Relaxed structures from a DFT study of the reaction OH* + H* → H2O(g) (recombinative desorption) at two neighbouring top atoms (Al-OH and Al-H) on otherwise H-covered AlN(0001)

They can include metastable forms and reference structures, such as a clean host or a free molecule. Learned potentials proposed many of the starting structures, and made any amorphous part.

A slab (Al48B3F9H18N48O), relaxed in r2SCAN+rVV10 with the first 45 atoms held:
127
Lattice="10.7519 0 0 -5.3759 9.3114 0 0 0 25" pbc="T T F"
F 3.006 1.156 6
F 8.248 2.026 6
F -0.502 3.026 6
F -2.37 4.259 6
F 2.872 5.129 6
F 4.874 6.13 6
F 3.006 7.363 6
F -2.504 8.233 6
F -0.502 9.234 6
B 3.584 0 6.457
B -1.792 3.104 6.457
B 3.584 6.208 6.457
H 8.96 0 6.987
H 0.896 1.552 6.987
H 6.272 1.552 6.987
H 3.584 3.104 6.987
H 0.896 4.656 6.987
H 6.272 4.656 6.987
H -1.792 6.208 6.987
H -4.48 7.76 6.987
H 0.896 7.76 6.987
N 3.584 0 7.997
N 8.96 0 7.997
N 0.896 1.552 7.997
N 6.272 1.552 7.997
N -1.792 3.104 7.997
N 3.584 3.104 7.997
N 0.896 4.656 7.997
N 6.272 4.656 7.997
N -1.792 6.208 7.997
N 3.584 6.208 7.997
N -4.48 7.76 7.997
N 0.896 7.76 7.997
Al 1.792 0 8.585
Al 7.168 0 8.585
Al -0.896 1.552 8.585
Al 4.48 1.552 8.585
Al 1.792 3.104 8.585
Al 7.168 3.104 8.585
Al -0.896 4.656 8.585
Al 4.48 4.656 8.585
Al -3.584 6.208 8.585
Al 1.792 6.208 8.585
Al -0.896 7.76 8.585
Al 4.48 7.76 8.585
N 1.789 -0.001 10.474
N 7.168 0 10.462
N 9.858 1.547 10.473
N 4.482 1.556 10.473
N 1.791 3.104 10.46
N 7.164 3.101 10.472
N -0.895 4.659 10.473
N 4.483 4.652 10.472
N -3.583 6.209 10.458
N 1.786 6.208 10.47
N -0.892 7.757 10.474
N 4.481 7.765 10.471
Al 3.585 0.001 11.091
Al 0.895 1.551 11.087
Al 6.27 1.55 11.093
Al -1.792 3.102 11.087
Al 3.584 3.104 11.088
Al 0.896 4.658 11.088
Al 6.275 4.656 11.084
Al -1.792 6.209 11.087
Al 3.582 6.209 11.084
Al 0.898 7.758 11.094
Al 6.27 7.759 11.089
Al 3.583 9.31 11.094
N 3.586 0.004 13.004
N 6.268 1.548 12.969
N 0.895 1.552 12.959
N 3.581 3.106 12.961
N 8.961 3.1 12.996
N 0.896 4.657 12.959
N 6.281 4.658 12.952
N -1.793 6.211 12.958
N 3.582 6.209 12.987
N 0.901 7.758 12.969
N 6.268 7.756 12.962
N 3.581 9.309 12.969
Al -0.883 1.528 13.582
Al 4.489 1.581 13.59
Al 1.786 3.105 13.601
Al 7.142 3.103 13.577
Al 4.5 4.643 13.561
Al -0.885 4.679 13.573
Al -3.582 6.209 13.607
Al 1.773 6.203 13.591
Al -0.88 7.737 13.58
Al 4.487 7.773 13.589
Al -3.612 9.309 13.574
Al 1.791 9.31 13.62
N 1.781 3.103 15.45
N 4.51 4.65 15.435
N 7.164 0 15.474
N -0.888 1.542 15.479
N 4.468 1.578 15.498
N 7.159 3.097 15.467
N -0.898 4.668 15.458
N -3.579 6.212 15.456
N 1.788 6.194 15.489
N -0.886 7.755 15.471
N 4.478 7.756 15.483
N -3.597 9.307 15.463
Al 3.58 0 15.752
Al -1.792 3.106 15.752
Al 3.591 6.184 15.8
Al 3.55 3.15 16.13
Al 6.28 1.538 16.185
Al 0.914 1.567 16.161
Al 0.895 4.629 16.183
Al 6.292 4.674 16.167
Al -1.813 6.21 16.172
Al 6.283 7.737 16.172
Al 0.909 7.772 16.182
Al 3.562 9.307 16.181
H 0.984 1.562 17.744
H 6.339 4.68 17.742
H -1.791 6.226 17.749
H 8.965 0.007 17.76
H 6.276 1.548 17.763
O 3.535 3.559 17.783
H 0.762 4.608 17.755
H -4.467 7.768 17.751
H 0.905 7.754 17.761
H 2.931 3.244 18.456
